Simulation summary

tetragonal Pt₂Si, slab: large by r²SCAN -> adsorption energy of S by r2SCAN -0.56 eV
Ni2GaO4 (Fd-3m), (100) surface by r²SCAN -> adsorption energy of S by r2SCAN -0.49 eV
Ag₉Au₂Sb(001) surface (C2/m), slab: large by r²SCAN -> adsorption energy of S by r2SCAN 0.18 eV
Cu₃Ga(100) surface (I4/mmm), slab: large by r²SCAN -> adsorption energy of S by r2SCAN -1.84 eV